{"formula": "Sn₆InCuAu₄", "sg": "#146", "case": "neutral vacancy on the Au sublattice (site 4 of 4), 24-atom cell", "xc": "r2SCAN", "density of states within about 0.4 eV of the Fermi level [states/eV per atom]": 0.387}
{"formula": "cubic barium disilicide", "case": "substitutional Al impurity at the Si site, 1 in 32", "xc": "PBEsol", "substitution energy [eV]": 0.5}
{"formula": "(110)-oriented InPdPtY surface", "sg": "#216", "case": "11.8 Å film", "xc": "HSE06", "work function [eV]": 3.6}
{"formula": "Mo₁₀Nb₃TiTa₂", "sg": "#38", "xc": "PBEsol", "longitudinal speed of sound in a polycrystal [km/s]": 5.889, "transverse speed of sound in a polycrystal [km/s]": 3.014, "elastic Debye temperature [K]": 399.4}
{"formula": "Ru₃MnV₂", "sg": "#123", "xc": "MACE-MPA-0 (machine-learned potential)", "remark": "not the ground state", "bulk modulus [GPa]": 213}
{"formula": "AlGa2S3", "sg": "Cm", "xc": "PET-OMAD-S+D3(BJ) (machine-learned potential)", "volume [Å³/atom]": 20}
{"formula": "(111)-oriented thorium disulfide surface", "sg": "#225", "case": "11.4 Å film", "xc": "PBEsol", "computed smallest direct gap [eV]": 2.638}
{"formula": "In₇As₆Sb", "sg": "#1", "case": "substitutional Te impurity at the As site (site 5 of 6), 1 in 12", "xc": "r2SCAN+D3(BJ)+SOC", "remark": "doubtful: it includes the strain energy of another functional's geometry", "substitution energy [eV]": 0.5}
{"formula": "Fe₂LiNaP₂", "sg": "#99", "case": "substitutional Sb impurity at the P site (site 2 of 2), 1 in 8", "xc": "r2SCAN+SOC", "density of states within about 0.4 eV of the Fermi level [states/eV per atom]": 0.551}
{"formula": "WAu", "sg": "Pm-3m", "xc": "r2SCAN", "density of states within about 0.4 eV of the Fermi level [states/eV per atom]": 1.101, "energy of mixing from W and Au in the Im-3m structure [meV/atom]": 878.1}
{"formula": "Tl₁₃Na₃K₈", "sg": "#166", "case": "neutral Na antisite on the Tl site (next to 5 K, 1 Na and 6 Tl), 24-atom cell", "xc": "HISS", "density of states within about 0.4 eV of the Fermi level [states/eV per atom]": 0.336}
{"formula": "Sn₄SSe₇", "case": "substitutional Cl impurity at the Se site (site 7 of 7) in a sheet, 1 in 21", "xc": "SCAN+rVV10", "remark": "doubtful", "work function [eV]": 5.1}